Simulation summary

- monoclinic tungstic oxide (P2<sub>1</sub>/c), substitutional F on the O site, 4e position, CN = 2 (W), average neighbour distance 1.91 Å: r²SCAN distance from the F atom to its nearest neighbour, W (charge +1) 2.04 Å, displacement of the F atom from the lattice site (charge +1) 0.06 Å
- CHOH(a) → COH(a) + H(a) on the Cu(111) facet: harmonic transition-state theory on r2SCAN+rVV10//rev-vdW-DF2 (remark: the same calculation in rev-vdW-DF2 missed its lab check on barriers) log10 of the forward rate constant in s⁻¹ (200 °C) 7.6, log10 of the forward rate constant in s⁻¹ (300 °C) 8.6, log10 of the forward rate constant in s⁻¹ (400 °C) 9.3, log10 of the backward rate constant in s⁻¹ (300 °C, per site at unit coverages) 7.7
- the gas-phase dissociation InMeCl2 → InMeCl + Cl: r2SCAN-D4//ωB97X-D3(BJ) (remark: not checked against measurements) bond dissociation energy at 0 K 3.88 eV
- gaseous WMe3⁺, triplet, cation of: trimethyltungsten: r2SCAN-D4//ωB97X-D3(BJ) (remark: the singlet is spin-contaminated, so the true gap may differ much; a ground state's spin is unsure) electronic energy of the singlet relative to the triplet 0.10 eV
- gaseous Co2(CO)8⁺, doublet, rearranged, cation of: dicobalt octacarbonyl: ωB97X-D3(BJ) Co-Co distance 2.499 Å, shortest Co-C distance 1.815 Å
- Pca2₁ HfO<sub>2</sub> with 6.25% Ce on the cation sites, (001) film, -3% biaxial strain, one Hf<sub>30</sub>Ce<sub>2</sub>O<sub>64</sub> SQS: LDA (remark: not checked against measurements) lattice constant a 5.044 Å, lattice constant b 4.856 Å, lattice constant c 5.142 Å
- zinc-blende Ge<sub>0.5</sub>Si<sub>0.5</sub>, substitutional Ta on the Ge site: G₀W₀@r2SCAN + r2SCAN relaxation energies (remark: spin-orbit coupling matters here, and is left out; less sure for a partly filled d or f shell; a charge may not be stable; not converged with the cell's size; not checked against measurements) transition level above valence band (+1/0) 0.15 eV
- the gas-phase reaction InH2(hmds) → InH + SiMe3(NHSiMe3), hmds: bis(trimethylsilyl)amido: ωB97M-V//PBE0-D3(BJ) (remark: not checked against measurements) reaction enthalpy at 298 K 35.1 kJ/mol, Gibbs energy of reaction at 298 K and 1 bar -9 kJ/mol, Gibbs energy of reaction at 500 K and 1 bar -40 kJ/mol, Gibbs energy of reaction at 700 K and 1 bar -70 kJ/mol
- freestanding (111)-oriented monoclinic HfO<sub>2</sub> (P21/c) thin film with a thickness of 3 cation layers, nothing adsorbed on either face: HSE06 on r2SCAN+rVV10 geometries (remark: not checked against measurements; the k-mesh can miss a band edge) electron affinity (from the bulk band edge, mean of both faces) 2.42 eV
- an extra Rh atom in amorphous SiO2, charge +1, mean over cells: HSE06 on r2SCAN geometries (remark: the same calculation in r2SCAN missed its lab check; a learned potential made the glass) barrier to migrate 10 Å from its lowest site 0.56 eV
- zinc-blende aluminium arsenide, substitutional Pd on the Al site: DD-RSH-CAM distance from the Pd atom to its nearest neighbour, As (charge +1) 2.42 Å, displacement of the Pd atom from the lattice site (charge +1) 0.24 Å, distance from the Pd atom to its nearest neighbour, As (charge 0) 2.45 Å, displacement of the Pd atom from the lattice site (charge 0) 0.11 Å, distance from the Pd atom to its nearest neighbour, As (charge -1) 2.44 Å, displacement of the Pd atom from the lattice site (charge -1) 0.19 Å
- elemental silicon-I, substitutional N impurity, total magnetic moment 1 μB for q = 0 and 0 μB for q = -1: r²SCAN (remark: such barriers missed their lab check, and real ones can be far lower) classical capture barrier from the configuration-coordinate curves (electron capture at charge 0) 0.01 eV, Marcus capture barrier (electron capture at charge 0) 0.01 eV, Marcus capture barrier (hole capture at charge -1) 0.41 eV
- cubic platinum (Fm-3m), free-standing [110] NW (diameter 0.64 nm), periodic cell containing 6 atoms: r2SCAN on rescaled PBEsol geometries (remark: not checked against measurements) excess energy over the bulk crystal (0 K) 1.226 eV/atom, excess energy per nominal surface area (0 K) 2.08 J/m²
- TiO<sub>2</sub> (anatase, 8 f.u.) with Ti partially replaced by 1 Ga and 1 Sb, stress-free P-42m cell, most stable atomic arrangement found, axes from the ideal anatase unit cell (a ≤ b): r2SCAN+rVV10 (remark: this method missed its lab check) soft-mode frequency along a 262 cm-1, soft-mode frequency along b 262 cm-1, soft-mode frequency along c 330 cm-1, soft-mode share of the ionic permittivity along a 0.57, soft-mode share of the ionic permittivity along b 0.57, soft-mode share of the ionic permittivity along c 0.34
- gaseous TaCl4Br⁻, doublet, anion of: bromotetrachlorotantalum: ωB97X-D3(BJ) Hirshfeld charge on the Ta atom 0.39 e, least positive Hirshfeld charge on one Cl atom -0.34 e, most positive Hirshfeld charge on one Cl atom -0.23 e, Hirshfeld charge on the Br atom -0.26 e, Hirshfeld spin population on the Ta atom 0.78, lowest Hirshfeld spin population on one Cl atom 0.01
- cubic gold dialuminide (Fm-3m), Cl interstitial, most stable site, Cl next to 4 Al and 1 Au, host Au displaced off the lattice sites, Cl taken from HCl with release of H2: r²SCAN (remark: not checked against measurements) solution energy (without zero-point energy) 3.21 eV, solution energy (with zero-point energy) 3.19 eV
- InGaZnO<sub>4</sub> quenched into the amorphous state at 3 K ps⁻¹, Ga atom (bonded to 4 O; 3.24 Å from the defect) at an O vacancy (charge 0; the missing O was bonded to 1 In, 1 Ga and 2 Zn; nearest metals Zn at 1.4 Å, Zn at 1.7 Å, In at 2.3 Å, Ga at 2.7 Å and Ga at 3.1 Å): LAK on r2SCAN geometries (remark: such values missed their lab check; a learned potential made the glass; includes a lasting rearrangement of the glass) quadrupole coupling C_Q of ⁷¹Ga 3.6 MHz
- exchange reaction SiHCl<sub>3</sub>(g) + AlI<sub>3</sub>(g) → SiCl<sub>3</sub>I(g) + AlHI<sub>2</sub>(g): ωB97M-V//ωB97X-D3(BJ) (remark: not checked against measurements) activation enthalpy at 298 K (from separated reactants, singlet path) 92.7 kJ/mol
- the Σ17 (410)[001] symmetric tilt grain boundary in fcc Au: PBEsol (remark: the same calculation in r2SCAN missed its lab check) grain boundary energy 0.566 J/m²
- beta-trisilicon tetranitride (P6<sub>3</sub>/m), pair made of the O interstitial and the O interstitial, charge 0, C1 symmetry, local vibrational mode: the 2nd highest of 2 found about its light atoms, in a phonon gap: RPBE at r2SCAN's lattice (remark: its lab check passed, but had no case like this; further local modes may be missing; may lie within the host's longitudinal optical band) harmonic wavenumber 767 cm-1
- bare Ru(0001), O atom (bonded to S, and to Ru of the surface; one of 2 alike) of intact adsorbed MeSO3H, coverage 0.99 per nm²: r2SCAN on r2SCAN+rVV10 geometries (remark: at best metastable, as a reacted form is lower) Bader charge of O (ground state) -1.31 e, Bader charge of O (with the core hole, counting its charge) -0.79 e, adsorbate's gain of Bader electrons with the core hole (which overstates the charge transfer) 0.43
- AlMe2Cl adsorbed on α-cristobalite SiO2(101) with 2.4 OSiMe3 and 2.4 OH per nm², coverage 0.61 per nm², intact: ωB97M-V//r2SCAN+rVV10 (remark: not checked against measurements; distant slab atoms move, so it may depend on the cell's size; one of several forms of this termination) adsorption energy (against half a free [AlMe2Cl]2 molecule) -0.61 eV
- rock-salt magnesium monoxide, V_O, charge-neutral: HSE06 (partly with r2SCAN force constants) + T-matrix and Boltzmann transport (remark: the same calculation in r2SCAN missed its lab check; the change in the bonds probably reaches beyond the atoms calculated; a lower structure may have been missed; this charge state may not be the stable one) threshold defect concentration (lowering the lattice thermal conductivity at 300 K by 10%) 1.5e+20 cm⁻³
- amorphous gallium zinc oxide (Ga:Zn = 5:1 in atomic ratio) with interstitial oxygen, at a site where it rests at charge 0 as a peroxide ion, with O bonded to Ga at 1.87 Å, and O bonded to Ga at 1.87 Å, Ga at 2.11 Å: HSE06 (relaxed in HSE06) (remark: a learned potential made the glass; not checked against measurements, and a related check on crystals missed; one site in one model; includes a lasting rearrangement of the glass) transition level below conduction band (0/-1) 1.55 eV, transition level below conduction band (-1/-2) 2.28 eV, transition level above valence band (0/-2) 1.74 eV, transition level above valence band (0/-1) 2.11 eV, transition level above valence band (-1/-2) 1.38 eV
- Mo (110), bare, reaction Ta(NMe2)5 → TaC8H23N4* + C2H6N* + H* (in which further bonds part too; Ta(NMe2)5 = pentakis(dimethylamido)tantalum), 1.12 nm² slab cell, gas phase at 10 Pa: transition-state theory on optB88-vdW//r2SCAN+rVV10 (remark: r2SCAN+rVV10 missed its lab check on sticking probabilities; a lower path may exist; other bonds change too; the adsorbed molecule has a nearly broken bond) Arrhenius activation energy of the reaction from the adsorbed state (250 °C) 0.20 eV, log10 of the rate constant of the reaction from the adsorbed state in s⁻¹ (250 °C) 11.4
- CoSi2 (Fm-3m), free-standing 2.97 nm thick (111) film, 29 atomic layers, both faces Si-terminated and cut 1.53 Å above the next Si layer, 300 K, current along [1-21]: PBEsol on rescaled r2SCAN geometries (remark: not checked against measurements) ballistic conductance per width (Fermi level shifted by -0.2 eV) 31.9 G₀/nm, ballistic conductance per width (Fermi level shifted by -0.1 eV) 29.9 G₀/nm, ballistic conductance per width (Fermi level shifted by +0.1 eV) 27.7 G₀/nm, ballistic conductance per width (Fermi level shifted by +0.2 eV) 25.8 G₀/nm
- a-InGaZnO (In:Ga:Zn = 4:2:3), O atom (bonded to 3 In and 1 Zn; 3.83 Å from the defect) at interstitial H (charge -1; as H on metal; nearest metals Zn at 1.6 Å, In at 2.1 Å, In at 2.9 Å, In at 3.0 Å and In at 3.1 Å): r²SCAN (remark: not checked against measurements; a learned potential made the glass; usually not the lowest form at this charge; without the cell's charged background, about 0.2 eV higher per unit of positive charge; with the core hole its sign may differ) initial-state O 1s binding-energy shift (relative to its element's mean in the defect-free film) 0.29 eV, initial-state O 1s binding-energy shift (relative to the same atom without the defect) 0.03 eV
- substitutional W (Ni site) at the (110) twin boundary of NiSi in the MnP structure, with 2.94 solute atoms per square nanometre: LAK + Landauer transport (remark: the same calculation in r2SCAN missed its lab check on pure metals' clean boundaries; may not be converged) specific resistance added to the clean boundary's 0.72 fΩ m², specific resistance 1.91 fΩ m², mean electron reflection probability 53.4 %, Landauer conductance per area 0.2796 ×10¹⁵ S/m²
- clean monoclinic ZrO<sub>2</sub>(-111) surface, N atom (in C2H6N; bonded to 2 C, and to 2 Zr of the surface) of the adsorbed product of the step SiMe3(NMe2) → SiMe3* + NMe2*, surface concentration Γ = 0.75 nm⁻²: PBEsol ΔSCF on r2SCAN+rVV10 geometries (remark: its lab check passed, but had no case like this; the product may have lower forms) core-level N 1s binding energy (from the vacuum level of the adsorbate-free surface, calibrated to one measured line) 402.90 eV
- gaseous Ta(NtBu)(NEtMe), name: (tert-butylimido)(ethylmethylamido)tantalum: B2GP-PLYP-D3(BJ)//ωB97X-D3(BJ) (remark: not checked against measurements) vertical ionization energy 5.97 eV, adiabatic ionization energy (the cation is rearranged) 5.70 eV, vertical electron affinity 0.25 eV, adiabatic electron affinity 0.50 eV, anion vertical detachment energy 1.05 eV
- CuAl2 (I4/mcm), Zr migration by the vacancy mechanism, on Al's site, paired with a vacancy of Al: RPBE on r2SCAN geometries (remark: not checked against measurements) solute-vacancy binding energy (positive if they attract) 1.12 eV
- gaseous NH2, name: amino radical: ωB97M-V//ωB97X-D3(BJ) N 2p share of the extra electron's orbital in the relaxed anion 96 %, share of the extra electron's orbital in the relaxed anion that lies outside the free atoms' occupied shells 4 %, root-mean-square radius of the extra electron's orbital in the relaxed anion 1.3 Å